1. β-Si3N4(0001) with 6.0 Si-H and 6.0 NH per nm², reaction MoF6 → MoF5* + F* (opening one of the surface's Si-N bonds), 1.50 nm² cell: optB88-vdW//r²SCAN+rVV10 (remark: r2SCAN+rVV10 missed its lab check on barriers; the path was followed in a higher electronic state) transition-state energy relative to the separated reactants 1.39 eV
2. bare ruthenium(0001), reaction Ru(tmm)(CO)3 → C7H5O3Ru* + H* (by C-H scission; Ru(tmm)(CO)3 = tricarbonyl(trimethylenemethane)ruthenium) at a full inhibitor layer of p-toluidine (bound by toluidine → C7H8N* + ½ H2; 1.9 per nm²), 1.57 nm² cell: optB88-vdW//r²SCAN+rVV10 (remark: not checked against measurements; the inhibitors move aside, over an unknown barrier) transition-state energy relative to the separated reactants 0.97 eV, activation barrier from the adsorbed state 1.59 eV, shift of the transition-state energy by the inhibitor, inhibited less uninhibited surface, each at its best site 3.69 eV
3. amorphous HfO$_2$ with 6.7 OH/nm², reaction [C3H7O]* + HfCl4 → Cl* + [C3H7O]HfCl3 at a full inhibitor layer of isopropanol (bound by iPrOH + OH* → C3H7O* + H2O; 5.0 per nm²), 1.19 nm² cell: rev-vdW-DF2//r²SCAN+rVV10 (remark: not checked against measurements; one patch of a glass that a learned potential made; other bonds change too; the top may be a constrained point on the way into the layer) transition-state energy relative to the separated reactants 0.67 eV
4. bare molybdenum(110), reaction AlCl3 → AlCl* + Cl* + Cl* at a full inhibitor layer of butanethiol (bound by BuSH → C4H9S* + ½ H2; 5.9 per nm²), 1.54 nm² cell: r²SCAN+rVV10 (remark: not checked against measurements; from a constrained structure, not a true saddle; the inhibitors move aside, over an unknown barrier; the top may be a constrained point on the way into the layer) transition-state energy relative to the separated reactants 1.58 eV
5. amorphous SiO$_2$ with 4.1 OH/nm², reaction Ru(tmm)(CO)3 → Ru(tmm)(CO)2* + CO (Ru(tmm)(CO)3 = tricarbonyl(trimethylenemethane)ruthenium) at a full inhibitor layer of octylphosphonic acid (bound by OctPO3H2 + OH* → PC8H18O3* + H2O; 4.1 per nm²), 1.45 nm² cell: r²SCAN+rVV10 (remark: not checked against measurements; from a constrained structure, not a true saddle; one patch of a glass that a learned potential made; the slab has a lower form) transition-state energy relative to the separated reactants 5.79 eV, activation barrier from the adsorbed state 6.37 eV, shift of the transition-state energy by the inhibitor, inhibited less uninhibited surface, each at its best site 4.75 eV
6. bare Cu(100), reaction [C4H9S]* + Ru(tmm)(CO)3 → [C4H9S]Ru(tmm)(CO)2* + CO (Ru(tmm)(CO)3 = tricarbonyl(trimethylenemethane)ruthenium) at a full inhibitor layer of butanethiol (bound by BuSH → C4H9S* + ½ H2; 5.9 per nm²), 1.01 nm² cell: r²SCAN+rVV10 (remark: not checked against measurements; from a constrained structure, not a true saddle) transition-state energy relative to the separated reactants 6.08 eV, activation barrier from the adsorbed state 6.46 eV
7. clean TiN(100), reaction [C2H6N]* + Ru(cymene)(chd) → [C2H6N]Ru(cymene)* + chd (Ru(cymene)(chd) = (1,3-cyclohexadiene)(p-cymene)ruthenium) at a full inhibitor layer of bis(dimethylamino)dimethylsilane (bound by SiMe2(NMe2)2 → SiC4H12N* + C2H6N*; 1.1 per nm²), less one molecule per cell,, 1.78 nm² cell: r²SCAN+rVV10 (remark: not checked against measurements; from a constrained structure, not a true saddle; its electronic state is in doubt) transition-state energy relative to the separated reactants 2.65 eV, activation barrier from the adsorbed state 4.01 eV
8. amorphous WO3 with 4.1 OH per nm² (a model of tungsten's native oxide), reaction O-H* + MoO2Cl2 → O-MoO2Cl* + HCl at a full inhibitor layer of butylphosphonic acid (bound by BuPO3H2 + OH* → PC4H10O3* + H2O; 1.4 per nm²), less one molecule per cell,, 1.46 nm² cell: optB88-vdW//r²SCAN+rVV10 (remark: not checked against measurements; a lower path may exist; from a constrained structure, not a true saddle; one patch of a glass that a learned potential made; the constraint may raise the top) transition-state energy relative to the separated reactants -0.19 eV, activation barrier from the adsorbed state 0.68 eV, shift of the transition-state energy by the inhibitor, inhibited less uninhibited surface, each at its best site 0.09 eV
9. wurtzite-structure (B4) CoO(0001) with 5.7 bridging OH per nm², standing in for the native oxide of cobalt, reaction [C2H5O]* + Ru(tmm)(CO)3 → [C2H5O]Ru(tmm)(CO)2* + CO (Ru(tmm)(CO)3 = tricarbonyl(trimethylenemethane)ruthenium) at a full inhibitor layer of ethanol (bound by EtOH + OH* → C2H5O* + H2O; 5.7 per nm²), less one molecule per cell,, 1.40 nm² cell: optB88-vdW//r²SCAN+rVV10 (remark: not checked against measurements; from a constrained structure, not a true saddle; other bonds change too; this method nearly closes the oxide's gap) transition-state energy relative to the separated reactants 2.72 eV, activation barrier from the adsorbed state 3.20 eV
10. Cu$_2$O(100) with 5.6×10¹⁴ cm⁻² bridging OH (copper native oxide model), reaction O-H* + MoO2(acac)2 → O-MoO(OH)(acac)2* (MoO2(acac)2 = bis(acetylacetonato)dioxomolybdenum), 1.43 nm² cell: rev-vdW-DF2//r²SCAN+rVV10 (remark: r2SCAN+rVV10 missed its lab check on barriers; a higher saddle may lie on the way; an unconfirmed saddle) transition-state energy relative to the separated reactants 0.05 eV
11. bare tungsten(110), reaction Y(MeCp)3 → C18H20Y* + H* (by C-H scission; Y(MeCp)3 = tris(methylcyclopentadienyl)yttrium), 1.13 nm² cell: rev-vdW-DF2//r²SCAN+rVV10 (remark: r2SCAN+rVV10 missed its lab check on barriers; crowded by its periodic images) transition-state energy relative to the separated reactants -3.21 eV
12. clean NiAl(110), reaction Ru(dmbd)(CO)3 → Ru(dmbd)(CO)2* + CO* (Ru(dmbd)(CO)3 = tricarbonyl(2,3-dimethylbutadiene)ruthenium), 0.92 nm² cell: rev-vdW-DF2//r²SCAN+rVV10 (remark: r2SCAN+rVV10 missed its lab check on barriers; a higher saddle may lie on the way) transition-state energy relative to the separated reactants -1.21 eV
13. amorphous Al$_2$O$_3$ with 7.2 OH/nm², reaction O-H* + ZnEt2 → O-ZnEt* + C2H6 (ZnEt2 = diethylzinc) at a full inhibitor layer of (dimethylamino)trimethylsilane (bound by SiMe3(NMe2) + H* → SiC3H9* + C2H7N; 2.7 per nm²), less one molecule per cell,, 1.11 nm² cell: HSE06-D3(BJ)//r²SCAN+rVV10 (remark: not checked against measurements; one patch of a glass that a learned potential made; the slab has a lower form) transition-state energy relative to the separated reactants -0.76 eV, activation barrier from the adsorbed state 0.49 eV, shift of the transition-state energy by the inhibitor, inhibited less uninhibited surface, each at its best site -0.12 eV, energy change of reaction from isolated reactants to adsorbed products -2.62 eV, net reaction energy with reactants and products at infinite separation -2.18 eV
14. hydroxylated rutile SnO$_2$(110) with terminal and bridging OH at 4.7 and 4.7 per nm² respectively, reaction Ru(tmm)(CO)3 → Ru(tmm)(CO)2* + CO (Ru(tmm)(CO)3 = tricarbonyl(trimethylenemethane)ruthenium) at a full inhibitor layer of (dimethylamino)trimethylsilane (bound by SiMe3(NMe2) + H* → SiC3H9* + C2H7N; 2.3 per nm²), less one molecule per cell,, 1.29 nm² cell: r²SCAN+rVV10 (remark: not checked against measurements; an unconfirmed saddle; sensitive to the slab's thickness) transition-state energy relative to the separated reactants 1.05 eV, activation barrier from the adsorbed state 1.77 eV, shift of the transition-state energy by the inhibitor, inhibited less uninhibited surface, each at its best site -0.04 eV
15. disordered RuO2 layer on Ru(0001), with 3.8 OH per nm² (a model of ruthenium's native oxide), reaction O-H* + Hf(NMe2)4 → O-Hf(NMe2)3* + HNMe2 (Hf(NMe2)4 = tetrakis(dimethylamido)hafnium) at a full inhibitor layer of 3-hexyne (bound by hexyne → C6H10*; 0.6 per nm²), 1.57 nm² cell: r²SCAN+rVV10 (remark: not checked against measurements; an unconfirmed saddle; one patch of a glass that a learned potential made) transition-state energy relative to the separated reactants -2.67 eV, activation barrier from the adsorbed state 0.58 eV, shift of the transition-state energy by the inhibitor, inhibited less uninhibited surface, each at its best site 0.66 eV